triclinic Cr3W3B8 (space group P-1, no. 2)
functional: r²SCAN
remark: doubtful
E_mix (ref. Cr3B4 and W3B4, both Immm): -25.16 meV atom⁻¹